DFT results

Formula; Case; Method; Remark; Result
isolated slab with 6 metal-atom layers built from bulk P21/c Hf0.5Zr0.5O2 in the (100) orientation; alternately stacked Hf and Zr planes, NH replacing O at a coverage of 2 per 27 Å² cell on each face; one-shot HSE06 on r2SCAN+rVV10 orbitals and geometries; "not checked against measurements; sensitive to the arrangement of H; the k-mesh can miss a band edge"; "E_vac − E_VBM averaged over both surfaces 6.41 eV; electron affinity referenced to the mean vacuum level of the two surfaces 1.47 eV; calculated E_g (counting any surface states) 4.94 eV"
C2H4(ads) on TiN(111) with NH termination, one NH on every next nitrogen lattice site; not dissociated, surface concentration 1.08E14 cm-2; r2SCAN+rVV10; "not checked against measurements; an idealized termination"; binding energy to the surface (negative if bound) -0.22 eV
reaction Ni(CH2CHCH2)(Cp)* → Ni(CH2CHCH2)* + (Cp)* on Al/Ni-terminated NiAl(110); -; r2SCAN+rVV10//rev-vdW-DF2; "the same calculation in rev-vdW-DF2 missed its lab check; the saddle is mainly another motion than the bond's breaking"; "energy barrier for the surface reaction from the adsorbed initial state 1.32 eV; transition-state energy relative to the gas-phase reactant 0.66 eV"
amorphous HfO2 film on amorphous In3GaZn2O8; "In atom (bonded to 5 O at 2.06 to 2.20 Å; 2.6 Å from the defect's centre; 3.2 Å into the amorphous In3GaZn2O8 from the interface) at N on O's site with added H (charge +3; spin moment 1 μB; 1.8 Å into the amorphous In3GaZn2O8 from the interface) in a stack"; PBEsol ΔSCF on HSE06 geometries; "atoms' shifts narrowly missed their lab check; one small model of the interface; includes a wider rearrangement of the stack; atoms move off their sites; a lower structure may be missing"; "initial-state contribution to the In 3d core-level shift relative to the mean line position inside defect-free amorphous In3GaZn2O8 0.47 eV; core-hole relaxation contribution to the In 3d chemical shift vs. the defect-free a-In3GaZn2O8 interior average -0.01 eV"
gaseous WCl5; name: tungsten pentachloride; B2GP-PLYP-D3(BJ)//ωB97X-D3(BJ); not checked against measurements; "ionisation energy (vertical) 8.47 eV; IE_ad 8.41 eV; electron affinity at the fixed neutral geometry 3.02 eV; electron affinity (adiabatic) 3.27 eV; vertical detachment energy of the anion 3.46 eV"
oxygen vacancy near the Si2N2O/Si(001) interface; 1.8 Å from interface 2 in a-Si2N2O, coordinated by 2 Si; HSE; one site in one model; "net magnetic moment (spin only) in charge state 0 0.00 μ_B; shortest Si–Si internuclear distance across the vacancy with defect charge q = 0 2.49 Å"
amorphous oxide with a metal composition of In:Ga:Zn = 4:2:3; O atom (bonded to 2 In and 1 Ga at 1.87 to 2.39 Å), defect-free, melt-quenched sample 4; HSE06 on r2SCAN geometries; "such values missed their lab check; a learned potential made the glass; the sign means little, as η is near 1"; oxygen-17 quadrupolar coupling C_Q 3.37 MHz
HfO2/SiO2 on Si0.75Ge0.25(001) strained to Si; "O atom (bonded to 2 Si at 1.65 to 1.66 Å with an angle of 139°; 2.6 Å from the defect's centre; 2.9 Å into the amorphous SiO2 from the Si0.75Ge0.25/SiO2 interface at the channel's upper face) at an O vacancy (charge 0; 2.2 Å into the amorphous SiO2 from the Si0.75Ge0.25/SiO2 interface at the channel's upper face) in a stack"; HSE06 ΔSCF; "atoms' shifts narrowly missed their lab check; one small model of the interface; the alloy is an ordered stand-in"; O 1s core-level shift relative to the same atom in the defect-free structure -0.39 eV
clean Ru(0001); "HfCl4 adsorbed on a full inhibitor layer of thiophene (bound by thiophene → C4H4S*; 2.5 per nm²), less one molecule per cell,, 1.57 nm² supercell"; transition-state theory on rev-vdW-DF2//r2SCAN+rVV10; "not checked against measurements; with estimated vibrations"; "activation energy for molecular desorption from the Arrhenius equation at 250 °C 1.37 eV; log10 of the molecular desorption rate constant in s⁻¹ at 150 °C 1.2; log10 of the molecular desorption rate constant in s⁻¹ at 250 °C 4.4; log10 of the molecular desorption rate constant in s⁻¹ at 350 °C 6.5"
(110) slab in vacuum with 10 cation layers cleaved from bulk rock-salt MgO (space group Fm-3m); 2×2 in-plane cell, uptake of 3 H2O per face per 50 Å²; r2SCAN+rVV10; "not checked against measurements; sensitive to the arrangement of H"; "bulk-referenced out-of-plane strain between cation planes 1 and 2 (labeled from the higher-vacuum-level side) 2.2 %; bulk-referenced out-of-plane strain between cation planes 2 and 3 (labeled from the higher-vacuum-level side) -0.8 %; bulk-referenced out-of-plane strain between cation planes 3 and 4 (labeled from the higher-vacuum-level side) 0.5 %; bulk-referenced out-of-plane strain between cation planes 4 and 5 (labeled from the higher-vacuum-level side) -0.2 %; bulk-referenced out-of-plane strain between cation planes 5 and 6 (labeled from the higher-vacuum-level side) 0.2 %; bulk-referenced out-of-plane strain between cation planes 6 and 7 (labeled from the higher-vacuum-level side) -0.3 %"
gas-phase dissociation RuMeF⁻ → RuMe + F⁻; -; ωB97M-V//ωB97X-D3(BJ); "not checked against measurements; a structure keeps a stray imaginary mode"; D(0 K) 3.07 eV
m-zirconia; zirconium-site iron (Fe(Zr)), charge 0, spin 2, about C1 symmetry, nucleus: Fe with 6 O at 1.82 to 2.31 Å, part of the defect and with the most spin; HSE; "transition-metal guests' couplings missed their lab check; the ground state is unsure; the orbital term is left out, and may be large"; "A_iso(⁵⁷Fe) -15.4 MHz; anisotropic ⁵⁷Fe hyperfine coupling constant b (A∥ = a + 2b) 2.91 MHz"